Computed values

| Compound | Case | Theory | Remark | Si···N separation of the attacked centre and the guest molecule's N [Å] |
|---|---|---|---|---|
| amorphous Si36N22C28H54 (SiCN:H, [H] = 39 at.%) | reaction Si-H + NH3 → Si-NH2 + H2 of one molecule with one Si-H bond, at one 1.5 Å bond picked for a low transition state, with the attacked Si bonded to 2 H, 1 N and 1 C, and the leaving H to 1 Si, in the product | r²SCAN+rVV10 | the glass is a bond-switching model | 1.74 |
| fluorosilicate glass (SiOF) with 7 atomic percent fluorine (model composition Si36F8O68) | reaction Si-F + NH3 → Si-NH2 + HF of one molecule with one Si-F bond, at one 1.58 Å bond picked as typical, with the attacked Si bonded to F at 1.58, O at 1.61, O at 1.61 and O at 1.61 Å, and the leaving F to 1 Si, in the product | r²SCAN+rVV10 | the glass is a bond-switching model | 1.68 |
| Si30C10O55H30 supercell representing OSG (SiCOH) with 1 terminal methyl per 3 Si | reaction Si-CH3 + NH3 → Si-NH2 + CH4 of one molecule with one Si-CH3 bond, product state for one representative 1.83 Å Si–C bond, attacked Si initially coordinated by 3 O and 1 C, leaving C by 3 H and 1 Si at 109°, 111° and 112° to that bond | r²SCAN+rVV10 | the glass is a bond-switching model | 1.69 |
| Si27C18O45H54 model of organosilicate glass (SiCOH) with a methyl-to-silicon ratio of 2:3 | reaction Si-CH3 + NH3 → Si-NH2 + CH4 of one molecule with one Si-CH3 bond, in the cleavage product of one 1.83 Å bond selected for a low-lying TS, attacked Si originally coordinated to 3 O and 1 C, departing C to 3 H and 1 Si at 110°, 110° and 113° relative to that bond | r²SCAN+rVV10 | the glass is a bond-switching model | 1.70 |
| a-SiO2 with OH:Si = 1:6 (Si36O75H6 cell) | reaction Si-OH + NH3 → Si-NH2 + H2O of one molecule with one Si-OH bond, at one 1.61 Å bond picked for a low transition state, with the attacked Si bonded to 4 O, and the leaving O to 1 H and 1 Si at an angle of 125° to the bond, in the product | r²SCAN+rVV10 | the glass is a bond-switching model | 1.68 |
| hydrogenated amorphous silicon carbide (SiC:H) with 42% H (modelled as Si40C44H60) | reaction Si-H + NH3 → Si-NH2 + H2 of one molecule with one Si-H bond, at one 1.49 Å bond picked for a low transition state, with the attacked Si bonded to 1 H and 3 C, and the leaving H to 1 Si, in the product | r²SCAN+rVV10 | the glass is a bond-switching model | 1.72 |